Computed values

r²SCAN run on SrHo2S4 (Pnma) finished: rms displacement at 298 K (S, a) = 0.095 Å, rms displacement at 298 K (S, b) = 0.084 Å, rms displacement at 298 K (S, c) = 0.091 Å
r²SCAN run on Sc₃SbO₇ (C222₁) (remark: has imaginary modes) finished: electronic permittivity = 4.39, refractive index = 2.10, birefringence = 0.019, reflectance below the gap = 0.125, electronic polarisability = 16.0 Å³ per formula unit, highest polar longitudinal frequency = 880 cm-1
r2SCAN and r2SCAN+rVV10 run on Cs₂Li₃I₅ (C2/m) finished: electronic permittivity = 3.16, ionic permittivity = 5.50, refractive index = 1.78, birefringence = 0.015, reflectance below the gap = 0.078, electronic polarisability = 37.9 Å³ per formula unit
r2SCAN+U run on CuCo(PO4)2 (P21/m) (remark: may be too low, without LO-TO splitting) finished: highest phonon frequency = 1185 cm-1
r2SCAN+U run on Ca₂VO₃ (Immm), at 300 K finished: frequency below which heat is carried (50%) = 91 cm-1, frequency below which heat is carried (90%) = 243 cm-1
HSE06 + spin-orbit coupling run on FeRuP₄ (P2/m), electrons finished: Seebeck coefficient at 900 K (doping 1e+18 per cm³) = -627 μV/K, Seebeck coefficient at 900 K (doping 1e+19 per cm³) = -487 μV/K, Seebeck coefficient at 900 K (doping 1e+20 per cm³) = -293 μV/K, Seebeck coefficient at 900 K (doping 1e+21 per cm³) = -130 μV/K
r²SCAN run on orthorhombic CrB finished: highest phonon frequency = 849 cm-1, mean phonon frequency = 464 cm-1, Debye temperature of the mean phonon frequency = 891 K, widest phonon gap = 140 cm-1, zero point energy = 86.4 meV/atom, isochoric specific heat at 298 K = 0.529 J/(g K)
r2SCAN+U run on Ni₂Mo₃O₈ (P6₃mc) finished: mean on site force constant (Ni) = 187 N/m, mean on site force constant (Mo) = 589 N/m, mean on site force constant (O) = 247 N/m